Calculated properties

compound; case; theory; remark; result
SiH2CH3 adsorbed on Ru/Si-terminated CsCl-type RuSi(110) precovered with 7.2 Cl per nm²; 0.97 nm² of surface per periodic cell; RPBE//rev-vdW-DF2; "the same calculation in rev-vdW-DF2 missed its lab check on clean surfaces; the surface itself rearranges"; "formation energy (against CH4(g), SiH4(g) and H2(g)) 0.53 eV; change in adsorption energy from the clean surface (positive if weaker) 0.96 eV"
N vacancy near the interface of Si3N4 on the polar faces of Al0.25Ga0.75N; 3.9 Å into the Al0.25Ga0.75N from interface 1, the metal face, (0001), of Al0.25Ga0.75N against Si3N4, at a site bonded to 4 Ga, Fermi level at the VBM of Al0.25Ga0.75N, against N2 molecules; DFT (r2SCAN); "one site in one model; not checked against measurements"; "formation energy (charge +3) 1.42 eV; formation energy (charge +2) 1.51 eV; formation energy (charge +1) 1.57 eV; formation energy (charge 0) 3.92 eV; formation energy (charge -1) 6.61 eV"
interstitial zinc near the interface between amorphous Al2O3 and the underlying amorphous InGaZn4O7; 6.9 Å into the amorphous InGaZn4O7 from interface 2, bonded to 4 O at charge +2, Fermi level at the VBM of amorphous InGaZn4O7, against hcp Zn; HISS; "one site in one model; includes a wider rearrangement of the stack; the defect moves or rebonds away from this site; not converged with the cell's size; a hybrid's energy for a metal is a doubtful reference; not checked against measurements"; formation energy (charge +2) -6.98 eV
CH3CHI on PF3-precovered Ir(111) (2.9 PF3/nm²); 1.03 nm² of surface per periodic cell; RPBE//rev-vdW-DF2; "the same calculation in rev-vdW-DF2 missed its lab check on clean surfaces; an adsorbed state may be short-lived"; formation energy (against CH4(g), HI(g) and H2(g)) 2.38 eV
aluminum on the silicon site near the interface of SiO2 on polar-face Al0.25Ga0.75N; 5.7 Å into the amorphous SiO2 from interface 2, the N face, (000-1), of Al0.25Ga0.75N against SiO2, at a site bonded to 4 O, Fermi level at the VBM of Al0.25Ga0.75N, against fcc Al and Si; hybrid DFT (HSE06); "one site in one model; a hybrid's energy for a metal is a doubtful reference; not checked against measurements"; "formation energy (charge +1) 2.08 eV; formation energy (charge 0) 2.52 eV; formation energy (charge -1) 3.20 eV"
Ti(N(CH3)2)2(HCl)N adsorbed on N/Ti-terminated TiN(100); -; rev-vdW-DF2; "this method missed its lab check; some starts fell apart, so it may be short-lived"; formation energy (against Ti(s), CH4(g), NH3(g), HCl(g) and H2(g)) 0.39 eV
SiH3SiHSiH3 adsorbed on Si-terminated PtSi(011) (axes b < a < c) precovered with 3.8 CH2CHCH2 per nm²; 1.58 nm² of surface per periodic cell; rev-vdW-DF2; this method missed its lab check on clean surfaces; "formation energy (against SiH4(g) and H2(g)) -0.56 eV; change in adsorption energy from the clean surface (positive if weaker) 0.60 eV"
CH2C(O)CHC(C)O on Rh(100); -; RPBE//rev-vdW-DF2; the same calculation in rev-vdW-DF2 missed its lab check; formation energy (against CH4(g), H2O(g) and H2(g)) 7.45 eV
MoH2(NH3)Cp2 adsorbed on Mo/N-terminated β-Mo2N(001); -; rev-vdW-DF2; "this method missed its lab check; an adsorbate's ring lies on the surface, and has nearly left its metal"; formation energy (against Mo(s), CH4(g), NH3(g) and H2(g)) 7.35 eV
H adatom on Si-precovered (6.1 per nm²), Si-terminated CoSi2(111); 1.49 nm² of surface per periodic cell; rev-vdW-DF2; "this method missed its lab check on clean surfaces; the surface itself rearranges"; formation energy (against H2(g)) -0.56 eV
O vacancy near the Al2O3/Ga-terminated GaAs(001) interface; 5.9 Å into the amorphous Al2O3 from interface 2, the lower cation-terminated (001) face of GaAs against Al2O3, at a site bonded to 3 Al, Fermi level at the VBM of GaAs, against O2 molecules; DFT (r2SCAN); "one site in one model; not checked against measurements"; "formation energy (charge +1) 5.79 eV; formation energy (charge 0) 6.50 eV"
Cp adsorbed on Al-terminated NiAl(100); -; r2SCAN+rVV10//rev-vdW-DF2; the same calculation in rev-vdW-DF2 missed its lab check; formation energy (against CH4(g) and H2(g)) 4.34 eV